Computed values

Compound & Symmetry & Theory & Shortest wavelength at which a waveguide's dispersion is anomalous [nm] \\
\hline
LiMg2Be8AlN8 & P312, No. 149 & MPB, on r2SCAN with the gap of HSE06 & 497 \\